## ZrO2 [P42/nmc], -1% uniaxial strain along [001]
hybrid DFT (HSE06) results
calculated lowest direct bandgap: 5.773 eV
experiment: ZrO2 (tetragonal, P42/nmc): smallest direct gap = 5.87 eV (film, nanostructure, 5 nm layers in Al2O3 nanolaminate, Al2O3 absorption subtracted, optical transmission and reflection)